First-principles data

## YScCu2O2Se2 (P4mm), neutral Cu-on-Se antisite (site 2 of 2), 32-atom cell
DFT (r2SCAN) results
net spin magnetization integrated over the cell: 1 Bohr magnetons
highest spin moment of any atom: 0.081 Bohr magnetons

## K3BP2 (C2/c), Se substituting for P, 1 in 8
DFT (r2SCAN) results
remark: doubtful: the cell isn't fully relaxed
net spin magnetization integrated over the cell: 1 Bohr magnetons
highest spin moment of any atom: 0.230 Bohr magnetons

## chalcopyrite As2MgSi, Mg-site Cu (CuMg), substitution level 1/16
DFT-PBEsol results
remark: doubtful: the moment doesn't fit the electron count, so bands are partly filled on this k-mesh
net spin magnetization integrated over the cell: 0.749 Bohr magnetons
highest spin moment of any atom: 0.136 Bohr magnetons

## InNH5OF4 (P-1), neutral F vacancy (site 1 of 4), 24-atom cell
DFT-PBEsol results
net spin magnetization integrated over the cell: 0.958 Bohr magnetons
highest spin moment of any atom: 0.219 Bohr magnetons

## Cu2ZnSiSe4 (Pmn21), Bi substituting for Se (site 3 of 3), 1 in 16
DFT (r2SCAN) results
net spin magnetization integrated over the cell: 1 Bohr magnetons
highest spin moment of any atom: 0.182 Bohr magnetons

## Cu3Se4V (P-43m), neutral vanadium antisite on the Cu site, 32-atom host supercell
DFT-PBEsol results
net spin magnetization integrated over the cell: 2.002 Bohr magnetons
highest spin moment of any atom: 1.150 Bohr magnetons

## orthorhombic perovskite GeO3Zn, Ge-site Mo (MoGe), substitution level 1/8
DFT (r2SCAN) results
net spin magnetization integrated over the cell: 2 Bohr magnetons
highest spin moment of any atom: 1.204 Bohr magnetons

## AgNCO (P21/m), Ni substituting for Ag, 1 in 8
rVV10 results
net spin magnetization integrated over the cell: 1 Bohr magnetons
highest spin moment of any atom: 0.863 Bohr magnetons

## 2H-BaNiO3 (P6_3/mmc), Ni-site Mo (MoNi), substitution level 1/6
vdW-DF results
net spin magnetization integrated over the cell: 2 Bohr magnetons
highest spin moment of any atom: 0.636 Bohr magnetons

## As4Ga7P3 (R3m), neutral missing As atom (VAs) (site 2 of 4), 42-atom host supercell
DFT-PBEsol results
remark: doubtful
net spin magnetization integrated over the cell: 0.375 Bohr magnetons
highest spin moment of any atom: 0.033 Bohr magnetons

## ZnMoO4 (P2/c), Mg substituting for Mo, 1 in 4
r2SCAN+D3(BJ) results
net spin magnetization integrated over the cell: 4 Bohr magnetons
highest spin moment of any atom: 0.886 Bohr magnetons

## Pt4Sb4Zr3 (I-42m), neutral missing Sb atom (VSb) (8-fold site), 33-atom host supercell
MS-B86bl results
remark: doubtful: the moment doesn't fit the electron count, so bands are partly filled on this k-mesh
net spin magnetization integrated over the cell: 0.629 Bohr magnetons
highest spin moment of any atom: 0.066 Bohr magnetons

## β-Al2TiO5 (Cmcm), Te substituting for Al, 1 in 12
DFT (r2SCAN) results
remark: doubtful: two programs disagree under PBEsol
net spin magnetization integrated over the cell: 1 Bohr magnetons

## Al2GeMgO6 (C2/c), Mg-site Au (AuMg), substitution level 1/4
mBJ results
net spin magnetization integrated over the cell: 1 Bohr magnetons
highest spin moment of any atom: 0.596 Bohr magnetons

## AgAl2LiS4 (I-4), S-site As (AsS), substitution level 1/16
DFT-PBEsol results
net spin magnetization integrated over the cell: 1 Bohr magnetons
highest spin moment of any atom: 0.297 Bohr magnetons

## wolframite NiO4W, Ni-site Pb (PbNi), substitution level 1/4
r2SCAN+rVV10 results
remark: not the ground state
net spin magnetization integrated over the cell: 6 Bohr magnetons
highest spin moment of any atom: 1.700 Bohr magnetons